{"formula": "Na₂HOBr", "sg": "P2₁/m, no. 11", "case": "neutral hydrogen vacancy (V_H), 30-atom host supercell", "xc": "r2SCAN+D4", "total magnetic moment per cell [μ_B]": 1, "maximum local spin moment [μ_B]": 0.894}